DFT results

Within r2SCAN, a Si4C3Ge(100) slab in Pmn2_1 (8.0 Å film) is found to have a theoretical E_gap of 0.43 eV.
a TlCoBiCl6(11-20) slab in P312 (10.0 Å film) was studied in PBEsol, where its net spin moment equals 0.33 Bohr magnetons per atom.
Within SCAN+rVV10, TiTaMoRu in F-43m is found to have a D(E) averaged from about 0.4 eV below to about 0.4 eV above E_F of 0.658 states/eV per atom.
Within HSE06, substitutional tin on the indium site (site 1 of 4) in RhIn5 in Pmma (1 in 20) is found to have a substitution energy of 0.15 eV.
Within r2SCAN, an IrRhCoCu(11-20) slab in P3m1 (6.6 Å film) (remark: doubtful) is found to have a specific surface energy of 2.43 J/m^2.
NbAu4 in I4/mmm was studied in PET-OMat-S (machine-learned potential), where its ΔE_f equals -0.10 eV per atom.
Within PET-OMAD-S+D3(BJ) (machine-learned potential), the (100) surface of Cs2TlVSe4 in I-42m (12.7 Å film) is found to have a specific surface energy of 0.36 J/m^2.
Within PET-OMat-S (machine-learned potential), a Sc2IrCo(110) slab in Fm-3m (4.4 Å film) is found to have a specific surface energy of 1.57 J/m^2.
A sheet of NbSe2I2 in C2/m (2 layers) was studied in PET-OMAD-S+D3(BJ) (machine-learned potential), where its energy of cleavage equals 0.53 J/m^2.
A neutral silicon interstitial in beta-trisilicon tetranitride in P6_3/m (28-atom cell, N-rich) was studied in PET-OMat-S (machine-learned potential), where its ΔE_f equals 8.93 eV.
A neutral antimony-site vacancy in Sc3Sb2S in P-3m1 (24-atom cell, from the pure elements) was studied in AM05 (remark: doubtful: it includes the strain energy of another functional's geometry), where its ΔE_f equals 2.95 eV.
Within PBEsol, a neutral Rh vacancy in NbRhPtPd in I-4m2 (32-atom cell, from the pure elements) is found to have a ΔE_f of 2.19 eV.
a Pb2CdS3(100) slab in Immm (8.0 Å film) was studied in WC (remark: doubtful: it includes the strain energy of another functional's geometry), where its specific surface energy equals 0.46 J/m^2.
Within MEAM (force field), Co3Cu5 in R-3m is found to have a V/N of 11.6 A^3/atom.
Within LDA, neutral aluminum on the cobalt site in CoAl3 in P4_2/mnm (32-atom cell, Al-rich) (remark: doubtful: it includes the strain energy of another functional's geometry) is found to have a ΔE_f of 1.71 eV.
Within HISS, a (001) film of YAgS2 (about 12 Å thick (on the ordered crystal's own axes)) is found to have an ionization potential (IP) of 6.33 eV.
Within PBEsol, SrGeN2 in P2_1/c is found to have a bulk elastic modulus of 96 GPa.
Within r2SCAN, Zr3MoVRuSi3 in Pm is found to have a V/N of 16.4 A^3/atom.
Within PBEsol, a neptunium diantimonide(110) slab in Cmce (4.3 Å film) is found to have an E_vac − E_F of 4.12 eV.
Within PET-OMat-S (machine-learned potential), substitutional aluminum on the zinc site in NbPd5Zn in P4/mmm (1 in 4) is found to have a substitution energy of -1.15 eV.
a Cu2AlBS4(100) slab in I-4 (7.6 Å film) was studied in r2SCAN+rVV10, where its specific surface energy equals 1.41 J/m^2.
Within EAM (force field), FeCo5Ni6 in Immm is found to have a Debye temperature (elastic) of 424.1 K.
an YAgSi(100) slab in Pnma (14.1 Å film) was studied in r2SCAN, where its E_vac − E_F equals 2.21 eV.
A sheet of Sb6S4Te5 in C2/m (1 layer) was studied in LDA, where its EA equals 4.78 eV.